Calculated properties

| compound | symmetry | theory | remark | energy of mixing from Zn2TiSnO6 and Mg2TiSnO6 in the R3 structure [meV/atom] |
|---|---|---|---|---|
| rhombohedral SnTiZnMgO$_{6}$ | R3 | WC | doubtful: it includes the strain energy of another functional's geometry | -9.054 |